| compound | space group | method | result |
|---|---|---|---|
| Mg5Zn2Ga5 | C2/m | r²SCAN | Zn 3d partial density of states at the Fermi level per eV per Zn atom 0.013; Ga 4s partial density of states at the Fermi level per eV per Ga atom 0.083; Ga 4p partial density of states at the Fermi level per eV per Ga atom 0.51 |
| GdZrSb | I4/mmm | r2SCAN+rVV10 | modulus of the zirconium nuclear quadrupole coupling e²Qq/h 0.560 MHz; highest nuclear quadrupole resonance frequency of zirconium 0.153 MHz; electric field gradient V_zz at Sb 2.24 ×10²¹ V/m²; Sb quadrupolar asymmetry parameter η_Q 0.00; modulus of the antimony nuclear quadrupole coupling e²Qq/h 29.4 MHz; highest nuclear quadrupole resonance frequency of antimony 8.81 MHz |
| IrNi2 | Immm | r²SCAN | fractional change in magnetic moment per fractional change in volume 1.63; bulk modulus B 250 GPa |
| VMoP2 | Imm2 | r²SCAN | V–P nearest-neighbor distance 2.40 Å; Mo–P nearest-neighbor distance 2.44 Å |
| C4H8ClNO2S | P21/c | HSE06 | calculated E_g (direct) 4.57 eV; calculated SOC-corrected band gap 4.56 eV |
| AlRhY | Pnma | r²SCAN | average interband ε₂ between 800 and 2500 nm 38 |
| C9H4N2O4Pb | P21/c | r2SCAN+rVV10 | average Bader volume of Pb 21.9 Å^3; average Bader volume of C 8.1 Å^3; average Bader volume of O 15.4 Å^3; average Bader volume of N 13.7 Å^3; average Bader volume of H 4.9 Å^3 |
| AgInAs2O7 | C2/c | r²SCAN | effective mass m_n* for electrons 12° away from the a axis 0.33 m_0; electron mass parallel to the b-axis 0.34 m_0; effective mass of electrons at an angle of 12° to the normal of the ab plane 0.37 m_0 |
| C11H14ClN3O2S | P-1 | r2SCAN+rVV10 | average Bader volume of C 8.7 Å^3; average Bader volume of H 5.4 Å^3; average Bader volume of O 18.1 Å^3; average Bader volume of N 14.0 Å^3; average Bader volume of S 23.6 Å^3; average Bader volume of Cl 31.3 Å^3 |
| ScHgRbTe3 | Cmcm | r2SCAN+rVV10 | ΔH_f -1.02 eV per atom |
| CrSc3Na3Se8 | R-3m | r²SCAN | Sc 3d partial density of states at the Fermi level per eV per Sc atom 0.053; Cr 3d partial density of states at the Fermi level per eV per Cr atom 0.42; Se 4p partial density of states at the Fermi level per eV per Se atom 0.37 |
| VF4 | C2/c | r2SCAN+U+rVV10 shifted to the HSE06 gap | lowest photon energy with direct absorption coefficient α_dir ≥ 1 μm⁻¹ 3.51 eV; calculated absorption onset relative to the band gap 0.37 eV; lowest photon energy with direct absorption coefficient α_dir ≥ 10 μm⁻¹ 3.61 eV; linear absorption coefficient (direct transitions, 589 nm) 0.00 per μm; η_max of an ideal 0.5 μm thick solar cell (direct transitions only) 1.8 % |
| V4MoS8 | P63/mmc | r²SCAN | mean atomic volume 16.6 Å³/atom |
| RbCaBr3 | Pnma | r2SCAN+rVV10 | bulk elastic modulus 23 GPa |
| Ca6AsP2N | P21/c | r2SCAN with spin–orbit coupling | VB spin splitting 0.00 meV; k-linear spin-splitting coefficient of the valence band 0.00 eV Å; conduction-band spin splitting Δ_c 0.00 meV; k-linear conduction-band spin-splitting coefficient 0.00 eV Å |
| Mo2ZrScC3 | Cm | r²SCAN | lightness (L*) 76; a* -1; b* 4; CIELAB chroma 4 |